Simulation summary

| compound | space group | theory | computed bandgap [eV] |
|---|---|---|---|
| Cu-Au-In compound Cu2AuIn4 | No. 12 | AM05 | 0.00 |